crystal & space group & system & theory & remark & result \\
\hline
orthorhombic TiGe(2 1 0) & Pnma, No. 62 & - & RPBE & - & DFT (RPBE) adsorption energy for H* 0.00 eV; RPBE E$_{ad}$(OH) -0.73 eV; DFT-RPBE adsorption energy of atomic hydrogen minus that of OH 0.74 eV \\
hexagonal Co$_{3}$GaSn$_{2}$(0001) & P6/mmm, No. 191 & - & RPBE & - & DFT (RPBE) adsorption energy for H* -0.523 eV; RPBE E$_{ad}$(CO) -1.50 eV; DFT-RPBE adsorption energy of atomic hydrogen minus that of CO 0.98 eV \\
orthorhombic RuB$_{2}$(1 1 0) & - & - & RPBE & - & DFT (RPBE) adsorption energy for H* -0.49 eV; DFT (RPBE) adsorption energy for N* -0.02 eV; hydrogen adsorption energy minus nitrogen adsorption energy calculated with the RPBE functional -0.465 eV \\
tetragonal FePd$_{8}$(3 0 1) & I4/mmm, No. 139 & - & RPBE & - & DFT (RPBE) adsorption energy for H* -0.44 eV; DFT (RPBE) adsorption energy for S* -1.233 eV; hydrogen adsorption energy minus sulfur adsorption energy calculated with the RPBE functional 0.79 eV \\
LaCoNi4 & Cmmm & (110) surface & RPBE & - & DFT (RPBE) adsorption energy for H* -0.74 eV \\
monoclinic Ca$_{3}$CePt$_{4}$(0 0 1) & Pm, No. 6 & - & RPBE & - & DFT (RPBE) adsorption energy for H* -0.35 eV \\
Ca2AuGa5 & Cmcm & - & RPBE & −0.12 eV on another face & DFT (RPBE) adsorption energy for H* 0.20 eV \\
ZrGeSb & P4/nmm & (001) surface & RPBE & - & DFT (RPBE) adsorption energy for H* 0.05 eV; RPBE E$_{ad}$(OH) 0.297 eV; DFT-RPBE adsorption energy of atomic hydrogen minus that of OH -0.25 eV \\
rock-salt ZrN & Fm-3m & (100) surface & RPBE & - & DFT (RPBE) adsorption energy for H* -0.02 eV \\
PrRh2P2 & P4/nmm & - & RPBE & - & DFT (RPBE) adsorption energy for H* -0.39 eV \\
tetragonal LaCoB(0 0 1) & P4/nmm, No. 129 & - & RPBE & - & DFT (RPBE) adsorption energy for H* -0.59 eV \\
tetragonal MoBe$_{12}$ & I4/mmm, No. 139 & - & RPBE & −0.81 eV and −0.99 eV on other faces & DFT (RPBE) adsorption energy for H* -0.63 eV \\
cubic Pd$_{6}$PtCu(1 1 1) & Fm$\bar{3}$m, No. 225 & - & RPBE & - & DFT (RPBE) adsorption energy for H* -0.47 eV; DFT (RPBE) adsorption energy for O* 1.18 eV; hydrogen adsorption energy minus oxygen adsorption energy calculated with the RPBE functional -1.66 eV \\
rhombohedral Cu$_{7}$Au$_{6}$(0001) & R$\bar{3}$m, No. 166 & - & RPBE & - & DFT (RPBE) adsorption energy for H* -0.04 eV; DFT (RPBE) adsorption energy for S* -0.33 eV; hydrogen adsorption energy minus sulfur adsorption energy calculated with the RPBE functional 0.29 eV \\
hexagonal LaSi$_{2}$(10$\bar{1}$1) & P6/mmm, No. 191 & - & RPBE & - & DFT (RPBE) adsorption energy for H* 0.05 eV \\
1T-RhTe$_{2}$(0001) & - & - & RPBE & - & DFT (RPBE) adsorption energy for H* 0.54 eV; RPBE E$_{ad}$(OH) 0.89 eV; DFT-RPBE adsorption energy of atomic hydrogen minus that of OH -0.35 eV \\
tetragonal MgGa(1 0 0) & I4$_{1}$/a, No. 88 & - & RPBE & - & DFT (RPBE) adsorption energy for H* 0.21 eV \\
cubic CuCr$_{2}$S$_{4}$(1 0 0) & Fd$\bar{3}$m, No. 227 & - & RPBE & - & DFT (RPBE) adsorption energy for H* -0.25 eV; RPBE E$_{ad}$(OH) 0.54 eV; DFT-RPBE adsorption energy of atomic hydrogen minus that of OH -0.79 eV \\
orthorhombic Sr$_{2}$Rh$_{5}$B$_{4}$(0 0 1) & Fmmm, No. 69 & slab: large & RPBE & - & DFT (RPBE) adsorption energy for H* -0.81 eV; DFT (RPBE) adsorption energy for S* -2.27 eV; hydrogen adsorption energy minus sulfur adsorption energy calculated with the RPBE functional 1.46 eV \\
tetragonal Hf$_{2}$NbTl(0 0 1) & P4/mmm, No. 123 & - & RPBE & - & DFT (RPBE) adsorption energy for H* -0.73 eV \\
Ce2AlGe6 & C2/m & (001) surface & RPBE & - & DFT (RPBE) adsorption energy for H* 0.02 eV \\
L21 Fe$_{2}$TiAl(1 1 0) & - & slab: large & RPBE & - & DFT (RPBE) adsorption energy for H* -0.825 eV \\
trigonal Ge$_{2}$Te$_{3}$(0001) & P$\bar{3}$1m, No. 162 & - & RPBE & - & DFT (RPBE) adsorption energy for H* 1.07 eV \\
monoclinic NbTe$_{2}$(2 0 $\bar{1}$) & - & - & RPBE & - & DFT (RPBE) adsorption energy for H* 0.40 eV \\
Li2Ni2H5 & P4/mmm & (001) surface & RPBE & - & DFT (RPBE) adsorption energy for H* 0.50 eV \\
orthorhombic NiIr$_{2}$(1 1 0) & Immm, No. 71 & - & RPBE & - & DFT (RPBE) adsorption energy for H* -0.37 eV; RPBE E$_{ad}$(CH$_{3}$) 0.67 eV; DFT-RPBE adsorption energy of atomic hydrogen minus that of CH$_{3}$ -1.04 eV \\
trigonal Ta$_{4}$MoC$_{4}$(10$\bar{1}$3) & P3m1, No. 156 & - & RPBE & - & DFT (RPBE) adsorption energy for H* -0.84 eV \\
tetragonal Fe$_{5}$Ni$_{4}$(3 0 1) & I4/mmm, No. 139 & - & RPBE & - & DFT (RPBE) adsorption energy for H* -0.49 eV; DFT (RPBE) adsorption energy for S* -1.80 eV; hydrogen adsorption energy minus sulfur adsorption energy calculated with the RPBE functional 1.31 eV \\
rhombohedral Pt$_{3}$Se$_{4}$(0001) & R$\bar{3}$m, No. 166 & - & RPBE & - & DFT (RPBE) adsorption energy for H* 0.49 eV; RPBE E$_{ad}$(OOH) 4.476 eV; DFT-RPBE adsorption energy of atomic hydrogen minus that of OOH -3.99 eV \\
C14 HfAl2 & P63/mmc & (10-10) surface, slab: large & RPBE & - & DFT (RPBE) adsorption energy for H* -0.596 eV \\
rhombohedral Ce$_{2}$Zn$_{17}$(0001) & R$\bar{3}$m, No. 166 & - & RPBE & - & DFT (RPBE) adsorption energy for H* -0.17 eV; DFT (RPBE) adsorption energy for S* -2.13 eV; hydrogen adsorption energy minus sulfur adsorption energy calculated with the RPBE functional 1.96 eV \\
Li3Mg4In & R-3m & - & RPBE & - & DFT (RPBE) adsorption energy for H* -0.325 eV; RPBE E$_{ad}$(CO) -0.28 eV; DFT-RPBE adsorption energy of atomic hydrogen minus that of CO -0.05 eV \\